Simulation summary

We ran DFT-r2SCAN on a Si3≡Si• dangling bond near the Si2N2O/Si(001) interface (1.0 Å into the Si from interface 2, total charge -1, reaction: Si-H → H in one of that atom's back bonds) (remark: one path at one site in one model; a carrier stays in the bands, so the reacting atoms have another charge; the same calculation in HSE06 missed its lab check) and found that its forward activation energy is 1.64 eV, its barrier height for the reverse reaction is 0.24 eV and its reaction energy is 1.40 eV.
We ran DFT-HSE06 on a Si dangling bond (backed by three O) near the interface of SiO2 on Si(001) (model 2) (2.6 Å into the amorphous SiO2 from interface 1, total charge 0, reaction: Si-H + HCl → Si-Cl + H2) (remark: one path at one site in one model; not checked against measurements) and found that its forward activation energy is 1.99 eV, its barrier height for the reverse reaction is 2.35 eV and its reaction energy is -0.35 eV.
We ran RPBE on an N dangling bond (backed by two Si and one Ga) near the interface of Si3N4 on the polar faces of GaN (1.4 Å into the amorphous Si3N4 from interface 1, the Ga face, (0001), of GaN against Si3N4, total charge 0, reaction: N• + H2 → N-H + H) (remark: one path at one site in one model; not checked against measurements) and found that its forward activation energy is 0.60 eV, its barrier height for the reverse reaction is 0.28 eV and its reaction energy is 0.32 eV.
When vacant O site near the boundary between non-crystalline Al2O3 and non-crystalline InGaZnO4 (0.2 Å into the amorphous InGaZnO4 from interface 1, total charge +1, reaction: H in the O vacancy → the vacancy + H on a nearby anion) is calculated with HISS (remark: one path at one site in one model; not checked against measurements), the forward activation energy is 2.02 eV.
We ran r2SCAN+rVV10 on a Si dangling bond bonded to three C atoms near the interface between nitrided SiO2 and the polar faces of 4H-SiC (0.7 Å into the 4H-SiC from interface 1, the Si face, (0001), of 4H-SiC against nitrided SiO2, total charge 0, reaction: Si• + H2 → Si-H + H) (remark: one path at one site in one model; a doubtful saddle; no saddle lies above both ends; the same calculation in HSE06 missed its lab check) and found that its forward activation energy is 0.59 eV.
We ran HISS on missing O atom near the interface of amorphous SiO2 with amorphous InGaZnO4, atomistic model 2 (2.1 Å into the amorphous InGaZnO4 from interface 2, total charge +2, reaction: H in the O vacancy + H on a nearby anion → the vacancy + H2) (remark: one path at one site in one model; an end point may not be fully relaxed; not checked against measurements) and found that its forward activation energy is 1.13 eV, its barrier height for the reverse reaction is 0.09 eV and its reaction energy is 1.04 eV.
We ran DFT-HSE06 on regular network Al-O bond near the interface of a-In3GaZn2O8 with an a-Al2O3 overlayer (0.1 Å into the amorphous In3GaZn2O8 from interface 1, total charge 0, reaction: Al-O + H2 → Al-H + H-O) (remark: one path at one site in one model; not checked against measurements) and found that its forward activation energy is 2.06 eV, its barrier height for the reverse reaction is 0.96 eV and its reaction energy is 1.11 eV.
When a Si dangling bond (backed by two O and one Si) near the interface of SiO2 on Si0.75Ge0.25(110) strained to Si (1.4 Å into the amorphous SiO2 from interface 1, total charge 0, reaction: Si-H → H in one of that atom's back bonds) is calculated with DFT-HSE06 (remark: one path at one site in one model; the bonds that change differ from those named; a lower spin state wasn't relaxed; this method missed its lab check), the forward activation energy is 2.75 eV and the barrier height for the reverse reaction is 1.00 eV.
When vacant O site near the boundary between non-crystalline HfO2 and non-crystalline In3GaZn2O8 (6.3 Å into the amorphous In3GaZn2O8 from interface 2, total charge 0, reaction: the O vacancy + H2 → 2 H on its cations) is calculated with HISS (remark: one path at one site in one model; may include a change elsewhere in the stack; not checked against measurements), the forward activation energy is 0.75 eV, the barrier height for the reverse reaction is 1.29 eV and the reaction energy is -0.54 eV.
When vacant O site near the boundary between non-crystalline Al2O3 and non-crystalline InGaZn4O7 (1.3 Å into the amorphous Al2O3 from interface 2, total charge +2, reaction: H in the O vacancy + H on a nearby anion → the vacancy + H2) is calculated with HISS (remark: one path at one site in one model; may include a change elsewhere in the stack; the reactants have a lower arrangement; not checked against measurements), the forward activation energy is 0.70 eV and the reaction energy is -0.50 eV.
When a near-interface N dangling bond with two Si back bonds for Si3N4 on polar-oriented Al0.25Ga0.75N (2.7 Å into the amorphous Si3N4 from interface 1, the metal face, (0001), of Al0.25Ga0.75N against Si3N4, total charge 0, reaction: N• + H2 → N-H + H) is calculated with r2SCAN+rVV10 (remark: one path at one site in one model; the released atom ends up bonded, not free; not checked against measurements), the forward activation energy is 0.19 eV, the barrier height for the reverse reaction is 1.66 eV and the reaction energy is -1.47 eV.
When a regular Si-Si bond near the interface of Si4O5N2 on Si(001) (1.0 Å into the Si from interface 1, total charge 0, reaction: Si-Si + NH3 → Si-NH2 + H-Si) is calculated with DFT-r2SCAN (remark: one path at one site in one model; not checked against measurements), the forward activation energy is 2.36 eV, the barrier height for the reverse reaction is 1.64 eV and the reaction energy is 0.71 eV.
We ran DFT-r2SCAN on regular network Ga-O bond near the interface of a-InGaZn4O7 with an a-HfO2 overlayer (2.1 Å into the amorphous InGaZn4O7 from interface 1, total charge 0, reaction: Ga-O + H2 → Ga-H + H-O) (remark: one path at one site in one model; not checked against measurements) and found that its forward activation energy is 0.25 eV.
When an unsaturated bond on a Si atom bonded to three O atoms, close to the interface of SiO2 on Si0.5Ge0.5(001) strained to match Si (3.6 Å into the amorphous SiO2 from interface 2, total charge +1, reaction: Si-H + H on an anion → bare Si + H2) is calculated with DFT-r2SCAN (remark: one path at one site in one model; the same calculation in HSE06 missed its lab check), the forward activation energy is 0.69 eV, the barrier height for the reverse reaction is 0.32 eV and the reaction energy is 0.37 eV.
When vacant O site near the boundary between non-crystalline HfO2 and non-crystalline InGa3Zn2O8 (0.2 Å into the amorphous HfO2 from interface 1, total charge +1, reaction: H in the O vacancy → the vacancy + H on a nearby anion) is calculated with HISS (remark: one path at one site in one model; not checked against measurements), the forward activation energy is 1.19 eV, the barrier height for the reverse reaction is 0.70 eV and the reaction energy is 0.49 eV.
When missing O atom near the interface of amorphous HfO2 with amorphous SiO2, atomistic model 2 (1.2 Å into the amorphous SiO2 from interface 1, total charge 0, reaction: Si-Si + a free H atom → Si• + H-Si, or a bridge of H) is calculated with DFT-r2SCAN (remark: one path at one site in one model; not checked against measurements), the forward activation energy is 0.05 eV, the barrier height for the reverse reaction is 0.72 eV and the reaction energy is -0.67 eV.